Calculated properties

tetragonal lead manganese rhenium oxide Pb2MnReO6 (space group I4mm, tetragonal) by HSE06 => calculated lowest direct bandgap 1.96 eV